Q: What does HSE06 on r2SCAN geometries give for an H atom (of a hydroxyl; nearest O at 0.972 and 2.06 Å; its O has In at 2.17 Å (which has 6 O), In at 2.20 Å (6 O)) at interstitial H (charge -1; as a hydroxyl; nearest metals In at 2.4 Å, In at 2.6 Å, Zn at 2.7 Å, Zn at 2.7 Å and In at 2.8 Å) in a-InZnO (In:Zn = 2:1) (remark: such values missed their lab check, which had only other elements; a learned potential made the glass; it may ionize in a larger cell; metals trap two of the electrons, and in HSE06 such forms are almost never as stable as charge +1)?
A: The ²H QCC (C_Q) is 0.281 MHz and the quadrupolar asymmetry parameter ηQ is 0.04.

Q: What does r2SCAN give for a Ga atom (bonded to 5 O; 2.66 Å from the defect) at interstitial H (charge +1; as a hydroxyl; nearest metals Ga at 2.3 Å, Ga at 2.7 Å, In at 2.7 Å, Ga at 2.8 Å and Ga at 2.9 Å) in a-InGaO (In:Ga = 1:2) (remark: such values missed their lab check; a learned potential made the glass; includes a lasting rearrangement of the glass)?
A: The nuclear quadrupole coupling constant C_Q of ⁷¹Ga is 25.8 MHz and the quadrupolar asymmetry parameter ηQ is 0.39.

Task: estimate the HSE06-D3(BJ)//r2SCAN+rVV10 with a ωB97M-V cluster correction result for the etch step (*Ge)2(*GeH)Si(OH) + HF(g) + HF(g) → (*Ge)(*GeH)SiF(OH) + *GeH + HF(g) (HF breaking the Si-Ge back bond, with a second HF as the proton's relay) on Si0.5Ge0.5(100) with coadsorbed OH (on every dimer Si) and H (on every dimer Ge) in an alternating-side pattern along the row (central Si with r(Si–O) = 1.66 Å and r(Si–Ge) = 2.39, 2.39, 2.46 Å before reaction, scissile bond 2.39 Å, A_cell = 1.22 nm²) (remark: not checked against measurements; one random arrangement of the alloy).
Answer: coadsorption energy E_coads of both reactant molecules (negative = bound) -1.29 eV, ΔE_rxn with reactants and products at infinite separation -0.71 eV and E(adsorbed products) − E(separated reactants) -1.01 eV

Task: estimate the PBEsol result for polar orthorhombic HfO2 (space group Pca2_1) with 12.5% of the cations replaced by Y and 6.25% by Mo (stress-free, one Hf26Y4Mo2O64 SQS, homogeneous ferroelectric reversal, oxygen shifting across the cation planes via the Pbcm phase) (remark: the same calculation in r2SCAN+rVV10 missed its lab check; real films switch at far lower fields).
Answer: Ec,int from the path's maximum slope, forward direction 19.3 MV/cm and Ec,int from the path's maximum slope, backward direction 20.0 MV/cm

Task: estimate the r2SCAN on r2SCAN+rVV10 geometries result for the reaction Hf-O + H2S → Hf-SH + H-O of one molecule with one Hf-O bond in vitreous HfSiO4 (local geometry of one 2 Å bond selected for an energetically low transition state: target Hf linked to 6 O, outgoing O to 1 Si and 1 Hf at 164° relative to the reacting bond) (remark: the same calculation in r2SCAN+rVV10 missed its lab check on reaction energies; a learned potential made the glass; other bonds change too; the search is unsure in glasses with a metal; the attacked bond doesn't fully break).
Answer: energy change on reaction, starting from the free gas and the gas-free glass (negative when favoured) -0.23 eV

Q: What does ωB97M-V/SMD//B3LYP-D4 give for the first TS of aqueous H2O2-mediated In-As bond oxidation in the InAs model cluster In(OH)2(H2O)-AsH2 (3 further explicit waters, etchant at 1 mol/L, multistep oxidation; at this point: As-O forms, O-O breaks and 2 H transfers) (remark: probably too high, as this functional overestimates saddles with a long O-O bond)?
A: The net atomic charge of the leaving As from IAO population analysis is 0.00 e.

Task: estimate the BEEF-vdW on rescaled rev-vdW-DF2 geometries result for Cu substituted for one N atom 2.4 Å below the N-terminated ε-TaN(10-11) surface (remark: the same calculation in rev-vdW-DF2 missed its lab check on pure metals).
Answer: E_f(Cu_N) with μ_Cu from bulk Cu and μ_N = E(NH3, g) − 3/2 E(H2) 5.68 eV and segregation energy relative to the equivalent site 4.8 Å below the surface (negative if this site is favored) -0.82 eV

Q: What does r2SCAN give for V on Ir's site in amorphous Ir45Ta55 (mean over sites) (remark: not checked against measurements; a learned potential made the glass; some hops end in hardly any well; only 2 sites gave a value; sites were chosen for an easy hop of the host's atom)?
A: The migration energy for exchange with a neighbouring Ir vacancy is 0.79 eV.

Q: What does B3LYP-D4/C-PCM with no outer waters give for [Cd(C2H3O2)2(H2O)3] in water (distorted octahedral, singlet, ligand bound by 3 carboxyl O; ligand, in any protonation state: acetate)?
A: The bond distance from cadmium to the nearest carboxyl oxygen of the ligand is 2.250 Å, the longest bond distance between Cd and a carboxyl O of the ligand is 2.364 Å, the d_min(Cd–OH2) is 2.372 Å and the largest Cd–Ow bond distance is 2.418 Å.

Q: What does r2SCAN+rVV10 give for the band of the antisymmetric C-H stretch of CH3 bonded to Si (4 modes per cell) at the reacting site after the step SiMe3* → SiMe2* + Me* (earlier: SiMe3(NMe2) dissociates at its bond to NMe2) on pristine Al(111) (A_cell = 1.1 nm²) (remark: not checked against measurements; the product may have lower forms)?
A: The surface-normal component of the infrared intensity per cell is 5.4 km/mol.

Q: What does RPBE//rev-vdW-DF2 give for the reaction SiH2Cl2* → SiH2Cl* + Cl* on Ni/Si-terminated NiSi(111) precovered with 1.9 dmap per nm² (1.54 nm² cell, dmap: 1-dimethylamino-2-propoxide) (remark: the layer has a lower arrangement that the search missed; the barrier may be too high, as the path starts above the reactants' lowest state; only an estimate, as no saddle converged; the clean surface's cell may differ in width; the clean surface's value is doubtful; it binds differently on the clean surface)?
A: The ΔΔE_TS (covered − clean, each vs. gas phase) is 0.90 eV.

Q: What does HISS give for a N2_i molecule in a-In-Ga-Zn-O at an In:Ga:Zn atomic ratio of 1:1:4 (remark: a learned potential made the glass; not checked against measurements; a lower hop is often missed; one hop doesn't show how mobile it is)?
A: The standard deviation σ over sites neighbouring voids of the smallest energy barrier for N2 to reach another site in one jump in the 0 charge state is 0.67 eV.

Q: What does LDA give for wurtzite ZnO with In on 8.33% of the cation sites and compensating vacancies on 4.17% of the cation sites (stress-free, one quasi-random Zn42In4O48 cell, single domain) (remark: not checked against measurements)?
A: The piezoelectric coefficient e33 is 2.10 C m⁻², the piezoelectric coefficient e31 is -0.55 C m⁻², the piezoelectric coefficient e15 is -0.47 C m⁻² and the effective piezoelectric stress coefficient e31,f of a clamped film is -1.84 C m⁻².

Task: estimate the ωB97M-V/SMD//B3LYP-D4 result for the aqueous cleavage of the Si-N bond of Si(CH3)(OH)2-NHSiH3 (a cluster model of SiCN) by H2PO4⁻ (3 further explicit waters, etchant at 1 mol/L, associative path) (remark: this method missed its lab check; ωB97M-V's Si-N barriers are far below those from measured etch rates).
Answer: Gibbs free energy of activation ΔG‡ at 25 °C for the greatest climb from the reactants or any previously reached minimum 64.3 kJ mol⁻¹, log10 of the per-bond transition state theory rate in s⁻¹ at 25 °C in 1 M etchant 1.5 and log10 of the bimolecular Eyring rate constant per bond (L mol⁻¹ s⁻¹, 25 °C, dilute limit) 1.5

Task: estimate the r2SCAN+rVV10 result for the band of the C-C stretch of CH bonded to two C and Ir (mixed with the bend of CH bonded to two C and Ir; the higher in wavenumber of 2 such; one mode per cell) at the reacting site before the step C5H5* + H* → CpH (earlier: CpH dissociates at a bond to H) on pristine Ir(111) (A_cell = 1.0 nm²) (remark: not checked against measurements).
Answer: surface-normal component of the infrared intensity per cell 0.1 km/mol

Task: estimate the r2SCAN result for AlP (F-43m) at a substitutional Si doping level of 3.8×10²⁰ cm⁻³ (Al-site dopant fraction x = 1.56%) (regularly spaced neutral dopants, constrained to the pristine r2SCAN cell, no SO coupling) (remark: the same calculation in HSE06 missed its lab check).
Answer: computed change in Eg on adding as many electrons to the undoped host in jellium -0.005 eV, optical effective mass for the same electron doping modelled by a uniform neutralising background instead of dopants 0.386 m₀ and unscreened plasma frequency of the undoped host with the same number of electrons in a jellium background 1.16 eV